We ran r²SCAN with the RPA's correction on a neutral O vacancy in BiCuO3 (R3c) and found that its RPA-corrected E_f(V_O) is 0.35 eV.

We ran r²SCAN with the RPA's correction on a neutral missing oxygen atom (v(O)) in zircon-type ScAsO4 (I41/amd, No. 141) and found that its RPA-corrected E_f(V_O) is 2.97 eV.